First-principles data

ZrAl (Cmcm), interstitial C next to a vacancy of Zr, in a hole beside the vacant site | GGA-PBEsol (remark: not checked against measurements) | formation energy relative to that of another arrangement of the same pair: -0.72 eV | formation energy relative to that of C's most stable site (extreme Zr-rich limit, where a native defect costs no energy): 3.31 eV | formation energy relative to that of C's most stable site (extreme Al-rich limit, where a native defect costs no energy): 2.17 eV | formation energy relative to that of C's most stable site (chemical potentials midway between their two extremes): 2.74 eV
Au at the Σ5 (210)[001] symmetric tilt grain boundary in bcc Mo, substituting on the most open Mo site, one solute atom per 0.89 nm² | r²SCAN (remark: this method missed its lab check) | segregation energy from a substitutional site in bulk Mo (negative if bound): -1.36 eV
baddeleyite (ZrO$_{2}$), (Y$_\text{Zr}$ + N$_\text{O}$) complex, charge +3, spin 1/2, on the O site with 3 Zr at a mean 2.09 Å, about C1 symmetry, nucleus: Zr with 7 O at 2.02 to 2.31 Å and 1 N at 2.62 Å, 2.62 Å from the atom with the most spin | HSE | quadrupole coupling eQVzz/h of ⁹¹Zr: 50.9 MHz | field-gradient asymmetry η: 0.51 | net spin on the atom (in its Voronoi cell): 0.000 electrons | net s spin on the atom (in its PAW sphere): 0.001 electrons | net d spin on the atom (in its PAW sphere): -0.001 electrons
Ru (P63/mmc), H-O pair (interstitial H and interstitial O), 96-site supercell, 3.21 Å apart, sharing 1 host neighbour, H beside 6 Ru, O beside 4 Ru | PBEsol on rescaled r²SCAN geometries (remark: not checked against measurements) | binding energy (positive if they attract): -0.063 eV
hydroxylated (010) surface of β-Ga$_{2}$O$_{3}$ with OH densities of 5.8 nm⁻² (terminal) and 5.8 nm⁻² (bridging), C atom (in C4H12N2Sn; bonded to 3 H and N; one of 4 alike) of the adsorbed product of the step O-H* + O-Sn(NMe2)3* → (O)2Sn(NMe2)2* + HNMe2 (earlier: Sn(NMe2)4 binds at O-H and loses NMe2 as HNMe2), surface coverage 0.73 nm⁻² | HSE06 ΔSCF on r²SCAN+rVV10 geometries (remark: not checked against measurements; the product may have lower forms) | core-level C 1s binding-energy shift (relative to C bonded to 3 H and N in gaseous Sn(NMe2)4): -0.96 eV
the reaction AlH(CH3)2* → AlH(CH3)* + CH3* on Al/Ir-terminated IrAl(110) precovered with 3.9 Al per nm², 1.02 nm² cell | harmonic transition-state theory on rev-vdW-DF2 (remark: this method missed its lab check on clean surfaces' barriers; it may split as it lands; the saddle is mainly another motion than the bond's breaking) | log10 of the forward rate constant in s⁻¹ (200 °C): 5.6 | log10 of the forward rate constant in s⁻¹ (300 °C): 6.8 | log10 of the forward rate constant in s⁻¹ (400 °C): 7.6
gas-phase dissociative electron attachment e⁻ + Ru(CO)2(tBu-dad) → Ru(CO)2⁻ + tBu-dad, tBu-dad: 1,4-di-tert-butyl-1,4-diazabutadiene | r²SCAN-D4//ωB97X-D3(BJ) (remark: not checked against measurements; a ground state's spin is unsure) | thermochemical threshold energy at 0 K: 1.54 eV
InGaZnO4 (P2/m), F on O's site next to interstitial F, with its cations ordered, on the O site with 2 Ga + 2 Zn neighbours at a mean 1.99 Å, net spin 2 μB at charge +2 and 1 μB at charge +1, in a metastable form at charge +1 | HSE | mass-weighted displacement ΔQ between the charge states (+2/+1): 3.30 amu^½ Å | largest displacement of an atom between the charge states (+2/+1): 0.21 Å
BF$_{3}$* → BF$_{2}$* + F* on Rh(100) | r²SCAN+rVV10//rev-vdW-DF2 (remark: not checked against measurements) | reaction energy (each species adsorbed separately): 0.36 eV
gaseous GaMe2Ph, name: dimethyl(phenyl)gallium | binary-encounter-Bethe (BEB) theory on G0W0 levels//ωB97X-D3(BJ) (remark: not checked against measurements) | total electron-impact ionization cross section at 10 eV: 0.371 Å² | total electron-impact ionization cross section at 12 eV: 1.58 Å² | total electron-impact ionization cross section at 15 eV: 4.22 Å² | total electron-impact ionization cross section at 20 eV: 9.59 Å² | total electron-impact ionization cross section at 30 eV: 17.1 Å² | total electron-impact ionization cross section at 50 eV: 23.0 Å²
amorphous In-Ga oxide (In:Ga = 1:2), O atom (bonded to 2 In and 1 Ga at 1.86 to 2.12 Å), defect-free, quenched sample 6 | LAK on r²SCAN geometries (remark: such values missed their lab check; a learned potential made the glass) | quadrupole coupling C_Q of ¹⁷O: 5.03 MHz
ordered In$_{0.5}$Ga$_{0.5}$As, recoiling In atom, CuAu-ordered zinc blende, PKA bonded to 4 As, 144-atom supercell, 0 K, recoil ≈3° off [001], 50° from the nearest bond direction, impact parameter 2.0 Å to the As atom 1.7 Å ahead, single trajectory at E$_{PKA}$ = 18.8 eV | r²SCAN molecular dynamics | potential energy over the perfect crystal's (at 838.92 fs): 10.04 eV | potential energy over the perfect crystal's (at 1251.42 fs): 7.32 eV
antipolar orthorhombic (Pbca) Hf0.25Zr0.75O2 with Ga on 6.25% of the cation sites and compensating vacancies on 1.56% of the O sites, stress-free, one quasi-random Zr23Hf7Ga2O63 cell | HSE06 on r²SCAN+rVV10 geometries (remark: not checked against measurements) | energy relative to the polar Pca21 phase: 8.6 meV per formula unit
3C-SiC (F-43m, No. 216), Ru$_\text{Si}$ defect, N↑ − N↓ equivalent to 1 μB at q = +1 and 0 μB at q = 0 | DD-r²SCAN (remark: such barriers missed their lab check, and real ones can be far lower) | classical capture barrier from the configuration-coordinate curves (electron capture at charge +1): 2.09 eV | Marcus capture barrier (electron capture at charge +1): 2.12 eV | classical capture barrier from the configuration-coordinate curves (hole capture at charge 0): 0.64 eV | Marcus capture barrier (hole capture at charge 0): 0.59 eV
perovskite-structured PbTiO$_{3}$, (110) thin film at an equibiaxial strain of +2%, P1 phase, pseudocubic coordinates with a ≤ b, single-domain response at fixed strain and 0 K | GGA-PBEsol (remark: the same calculation in r2SCAN+rVV10 missed its lab check; the cell is polar, so this may be a frozen ferroelectric's response) | permittivity between fields of ±1 MV/cm (normal to the film): 71.9 | polarization induced by 1 MV/cm (normal to the film, in the stiffer sense): 5.90 μC/cm² | energy density stored at 1 MV/cm (normal to the film, in the stiffer sense): 2.85 J/cm³
amorphous TiO2, reaction Ti-O + H2S → Ti-SH + H-O of one molecule with one Ti-O bond, at one 2.17 Å bond picked as typical, with the attacked Ti bonded to 6 O, and the leaving O to 3 Ti at angles of 102° and 112° to the bond | r²SCAN+rVV10 (remark: a learned potential made the glass; the attacked bond doesn't fully break) | theoretical gap of the cell at Γ (at the transition state): 2.40 eV | theoretical gap of the cell at Γ (in the product): 2.22 eV
amorphous Mo60N15O25, melt-quenched | GGA-PBEsol (remark: a learned potential made the glass) | typical distance from N to the nearest N: 2.99 Å | typical distance from N to the nearest O: 2.71 Å | typical distance from N to the nearest Mo: 1.99 Å | typical distance from O to the nearest O: 2.64 Å | typical distance from O to the nearest Mo: 2.03 Å | typical distance from Mo to the nearest Mo: 2.58 Å
aqueous [WOF$_{3}$(H$_{2}$O)$_{2}$] + e⁻ = [WF$_{3}$(OH)$_{2}$(H$_{2}$O)]⁻ | LC-ωPBE-D3(BJ)/SMD//B3LYP-D4 with no outer waters and a literature proton hydration energy (remark: the same calculation in ωB97M-V/SMD missed its lab check; the method's mean absolute error on like measurements is 0.44 V; a species may have a lower form) | standard reduction potential vs SHE: -0.94 V
protolytic elimination of HF from SiF$_{4}$ + CH$_{3}$CH$_{2}$OH to form SiF$_{3}$OCH$_{2}$CH$_{3}$ in the gas phase | r²SCAN-D4//ωB97X-D3(BJ) (remark: the same calculation in ωB97M-V missed its lab check on activation energies) | activation enthalpy at 298 K (from separated reactants, singlet path): 60.4 kJ/mol
hydroxylated monoclinic HfO2(-111), with 2.3 terminal OH, 2.3 bridging OH and 2.3 H2O per nm², reaction O-H* + SiH3(NiPr2) → O-SiH3* + HNiPr2 (first ligand exchange), 1.31 nm² cell | HSE06-D3(BJ)//r²SCAN+rVV10 (remark: not checked against measurements; the by-product is still bonded) | reaction energy (from the separated reactants to the adsorbed products, before desorption): -1.49 eV | desorption energy of the gaseous product: 1.05 eV
H-terminated Ge(110) (one H per surface Ge atom), etch step H(g) → H (on the site's own Ge), with the surface's Ge-Ge parted (the first reaction of H• near the Ge-Ge chain bond of (*Ge)(*GeH)2GeH), simulation box with 1.36 nm² in-plane area | HSE06-D3(BJ)//r²SCAN+rVV10 (remark: not checked against measurements) | reaction energy (from the separated reactants to the product): -0.91 eV
(0001) twin boundary in WC-type TaN, extension normal to the interface at 0 K, in-plane cell vectors frozen, 16-site bicrystal, minimum width 2.9 Å, interfaces 11 Å apart, 520 eV kinetic energy cutoff, strain relative to the solute-free bicrystal length, tensile stress positive | r²SCAN (remark: not fully relaxed) | normal stress (at 21% strain): 56.9 GPa
bare Re(0001) surface, ordered monolayer of the carboxylic acid C5H10O2 (R-COOH → RCOO* + ½ H2, R = butyl), coverage 5.08 molecules nm⁻², 1 per surface cell | r²SCAN+rVV10 on rev-vdW-DF2 geometries (remark: this kind of calculation missed its lab check; such changes were mostly too negative) | change in work function on coating: -1.95 eV
hexagonal La2O3 (P-3m1), Si on La's site next to interstitial H, charge -2, C1 symmetry, local vibrational mode: the highest of 5 | r²SCAN (remark: the structure may be metastable in r2SCAN) | harmonic wavenumber: 1096 cm-1 | harmonic wavenumber (D in place of the defect's H): 788 cm-1